First-principles data

## Cs2CoMn2Se4 in C222
PBE results
volumetric mass density: 4.82 g/cm3
energy above the convex hull of competing phases: 39 meV atom⁻¹
cohesive energy (E_coh): 3.46 eV per atom

## RbFe2OCl5 in P-1
r2SCAN+U results
ΔEf: -1.45 eV per atom